- RbNa₂BiCl₆ in R3: r²SCAN+rVV10 hole mass (in the ab plane) 8.8 m_e, hole mass (along c) 10 m_e
- YbAmO₄ in R3̄m: DFT (r2SCAN) electrons per atom (filled shells, Yb 5d) 1.1, band centre from the Fermi level (filled shells, Yb 5d) -3.62 eV, electrons per atom (filled shells, Yb 4f) 13.1, band centre from the Fermi level (filled shells, Yb 4f) -1.82 eV, electrons per atom (filled shells, Am 6d) 1.3, band centre from the Fermi level (filled shells, Am 6d) -4.26 eV
- RbEuSb in P4/nmm: r²SCAN+rVV10 electrons per atom (filled shells, Rb 4p) 6.0, band centre from the valence band top (filled shells, Rb 4p) -12.85 eV, electrons per atom (filled shells, Eu 5d) 1.4, electrons per atom (filled shells, Eu 4f) 6.9, band centre from the valence band top (filled shells, Eu 4f) -0.09 eV, electrons per atom (filled shells, Sb 5s) 1.6
- Rb₆I₃Br₂Cl in C2/m: r²SCAN shifted to the HSE06 gap with spin–orbit coupling onset of direct absorption at 1 per μm 4.72 eV, computed onset above band gap 0.15 eV, onset of direct absorption at 10 per μm 5.85 eV, direct absorption at 589 nm 0.00 per μm, efficiency of an ideal solar cell 0.5 μm thick by direct absorption 0.0 %
- Ti₃Ni₂Rh₂As₄ in Pm: DFT (r2SCAN) elastic constant (C44) 64.9 GPa, elastic constant (C55) 70.7 GPa, elastic constant (C66) 72.7 GPa, elastic constant (C15) 11.4 GPa, elastic constant (C25) -4.1 GPa, elastic constant (C35) 8.9 GPa
- rubidium aluminum sulfate in P3̄m1: DFT (r2SCAN) electrons per atom (filled shells, O 2p) 5.0, band centre from the valence band top (filled shells, O 2p) -3.09 eV
- SmRu₄B₄ in I4₁/acd: DFT (r2SCAN) bulk modulus 254 GPa
- CaLa₂Zn in P4mm: DFT (r2SCAN) magnetisation 0.064 T, spin polarisation at Fermi level -21 %
- K₃Pr₂TbSe₆ in C2/m: r²SCAN+rVV10 shifted to the HSE06 gap refractive index at long wavelengths 2.29, electronic permittivity 5.24, refractive index at 589 nm 2.45, birefringence at long wavelengths 0.138, birefringence at 589 nm 0.192, Abbe number 9.8
- Ba₈Pt₃Cu in R3̄m: r²SCAN+rVV10 volume 45.0 Å³ per atom
- PrAsTe in Pnma: r²SCAN+rVV10 distance to the next valence band 0.00 eV
- YNi3Pt2 in P6/mmm: DFT (r2SCAN) log moment slope with log volume 1.26, hydrostatic bulk modulus 174 GPa
- Li₃Ce₃PaSe₈ in R3̄m: hybrid DFT (HSE06) computed band gap 1.61 eV
- K₂Cm₂Ti₃O₁₀ in I4/mmm: DFT (r2SCAN) distance to the next valence band of its spin 0.00 eV
- Mn2NbGa in Fm-3m: DFT (r2SCAN) electrons per atom (filled shells, Ga 4p) 2.8, band centre from the Fermi level (filled shells, Ga 4p) -3.18 eV
- Rb₂Na₃CuAs₂ in P6₃/mmc: hybrid DFT (HSE06) computed least direct gap 0.83 eV, computed band gap with spin-orbit coupling 0.76 eV